First-principles data

| crystal | symmetry | case | theory | remark | surface energy [J/m2] |
|---|---|---|---|---|---|
| (10-10) LiFeO2 surface | P63mc | - | r2SCAN meta-GGA | - | 1.1 |
| Sc3WRu4 | P4/mmm | (210) surface | r2SCAN meta-GGA | - | 2.5 |
| (101) Be11CrSe12 surface | Fdd2 | - | r2SCAN meta-GGA | perhaps lowered by a distortion | 0.1 |
| (130) Y2AcS4 surface | Cmcm | - | DFT (PBEsol) | - | 0.7 |
| (10-14) HfTa2C surface | R-3m | - | r2SCAN meta-GGA | - | 2.3 |
| (101) BaCuSeCl surface | P4/nmm | - | r2SCAN meta-GGA | - | 0.1 |
| (11-20) MgSi4C4O surface | P3m1 | - | r2SCAN+rVV10 | - | 3.2 |
| ZrZn3Al4 | P4/mmm | (101) surface | r2SCAN meta-GGA | - | 1.2 |